Computed values

Within DFT (r2SCAN), Sc substituting for Re at the I2 intrinsic stacking fault on (0001) in Re [#194] (remark: this method missed its lab check) is found to have a Δγ per 1% of sites (dilute random solution estimate) of -54.0 mJ/m².
Pb substituting for Cu at the (111) coherent twin boundary in Cu [#225] was studied in DFT (r2SCAN) (remark: this method missed its lab check), where its Δγ per 1% of sites (dilute random solution estimate) equals -3.5 mJ/m².